Calculated properties

spinel MgRh2O4 by DFT (r2SCAN) -> bulk modulus B 188 GPa
LaBi3Ni4O12 (P1) by r2SCAN+U -> bulk modulus B 136 GPa
CaAl2O4 (#11) by DFT (r2SCAN) -> bulk modulus B 169 GPa
NaLiCrO4 (#63) by r2SCAN+U -> bulk modulus B 49 GPa